First-principles data

| Formula | Space group | Theory | Remark | Electron affinity E_ea calculated with a semilocal XC functional [eV] | IE (semilocal DFT) [eV] |
|---|---|---|---|---|---|
| ZrTiFeNiSb₂ (112̄0) | R3m | r2SCAN+rVV10 | - | 3.30 | 4.36 |
| ordered Cs₀.₅Li₀.₅Al₂SbTe₂ (061) | C2 | r2SCAN+rVV10 | a learned potential puts a cut that couldn't be used 0.11 J/m² lower | 3.37 | 4.91 |
| BaIn₂SiSe₂S₄ (110) | Fdd2 | r2SCAN+rVV10 | a learned potential puts a cut that couldn't be used 0.06 J/m² lower | 3.62 | 6.56 |
| Cd₅Zn(OH)S₅Cl (001) | Pm | r2SCAN+rVV10 | - | 5.42 | 7.22 |